Within PBEsol, La2 O1 S2 (Ibam) is found to have a hole mass (harmonic mean over directions) of 0.657 m_e, a shear modulus (Hill average) of 31.96 GPa, a Young's modulus (Hill average) of 85.03 GPa, a Poisson's ratio (Hill average) of 0.330 and a longitudinal speed of sound in a polycrystal of 4.795 km/s.

Within MS-B86bl, Al3 Pt1 (P6_3/mmc) is found to have a volume of 16 Å³/atom.